* Co₃Ca₂Ge₄Si in Ibam: DFT-r2SCAN E_form -0.38 eV atom⁻¹
* MnCo₃C (manganese cobalt carbide) in Pm-3m: DFT-r2SCAN E_form 0.03 eV atom⁻¹
* H₅O₂Cl₃ in P2/m: r2SCAN+D4 E_form -0.83 eV atom⁻¹
* Ag5AsS4 in Cmc21: DFT-PBE E_form -0.08 eV atom⁻¹
* Mn₂Cu₂GeTe₄ in Fmm2: DFT-r2SCAN E_form -0.19 eV atom⁻¹
* KAgCl₃ (potassium silver chloride) in P2₁/c: HSEsol E_form -1.11 eV atom⁻¹
* Hg₃Xe in P6₃/mmc: HSE06+D3 E_form 0.18 eV atom⁻¹
* CrVO₅P in C2/c: r2SCAN+U E_form -2.46 eV atom⁻¹
* barium amide in I4mm: DFT-r2SCAN E_form -0.52 eV atom⁻¹; vs measured: Ba(NH2)2 (Cc): formation enthalpy = -78.9 kcal/mol, or -0.489 eV/atom (298 K)
* Ta₂MoN₃ (tantalum molybdenum nitride) in P6₃/mmc: DFT-PBE E_form -0.87 eV atom⁻¹
* Sc2NiAl3 in P63/mmc: DFT-r2SCAN E_form -0.60 eV atom⁻¹
* Ra₂AcBiO₆ (radium actinium bismuth oxide) in R3: r2SCANh E_form -2.38 eV atom⁻¹